First-principles data

tetragonal Nb2MoNi (P4/mmm), (110) facet, 6.8 Å thick; DFT (r2SCAN); γ_surf 2.4 J/m²
tetragonal Au5AgZn4 (P4/mmm), tin dopant on a zinc site (8-fold site), 1 out of 16; vdW-DF2 (remark: doubtful: it includes the strain energy of another functional's geometry); substitution energy E_sub 0.9 eV
AgInSe2 (Pna21); hybrid DFT (HSE06); calculated bandgap energy 1.1 eV [observed: AgInSe2 (chalcopyrite, I-42d): band gap 1.24 eV (direct)]
Y2Ni2Te (P-6m2), (11-20) surface, 4.0 Å film; DFT (LDA); WF 4.1 eV
orthorhombic ScPtGe (Pnma), neutral native platinum interstitial, 24-atom simulation cell, with respect to the elemental phases; DFT (LDA) (remark: doubtful: it includes the strain energy of another functional's geometry); formation energy 0.9 eV
monoclinic Hf2SnSe6 (C2/m), sheet, layer count 2; DFT (r2SCAN); ionisation energy 6.1 eV
orthorhombic MnFe14Ge (Cmmm), neutral germanium on the iron site (site 4 of 6), cell size N_atoms = 32; DFT (r2SCAN); average outward relaxation of the first-neighbor shell around the defect 0.018 Å; largest atomic shift in the host crystal 0.020 Å
Pt2B (Fddd); r²SCAN+SOC; DOS within ~0.4 eV of E_F 0.289 states/eV per atom